First-principles data

PBEsol on HSE06 geometries run on silicon, substitutional iron, charge +1, spin 3/2, about Cs symmetry, nucleus: Si with 3 Si at 2.32 to 2.37 Å and 1 Fe at 2.39 Å, 2.39 Å from the atom with the most spin, mean of 2 alike (remark: not fully relaxed; another electronic state than HSE06's; may be spin-contaminated; not a gapped ground state in this method; sensitive to the k-mesh) finished: atomic spin population (Voronoi partitioning) = 0.004 electrons
DD-PBE0 on HSE06 geometries run on 3C-silicon carbide, hydrogen-vacancy pair (H_i–V_C), 3C polytype, charge 0, spin 1/2, about C2v symmetry, nucleus: Si with 4 C at 1.87 to 1.89 Å, 3.0 Å from the atom with the most spin, mean of 4 alike finished: atomic spin population (Voronoi partitioning) = 0.010 electrons
r2SCAN on HSE06 geometries run on monoclinic hafnium oxide, sodium dopant on a hafnium site, charge -2, spin 1/2, about C1 symmetry, nucleus: Hf with 7 O at 2.03 to 2.31 Å, 2.04 Å from the atom with the most spin (remark: this charge is never the stable one) finished: atomic spin population (Voronoi partitioning) = -0.014 electrons
DD-PBE0 on HSE06 geometries run on β-silicon nitride (P6_3/m), chromium dopant on a silicon site, charge -1, spin 3/2, about Cs symmetry, nucleus: Si with 4 N at 1.70 to 1.75 Å, 3.13 Å from the atom with the most spin, mean of 2 alike finished: atomic spin population (Voronoi partitioning) = 0.008 electrons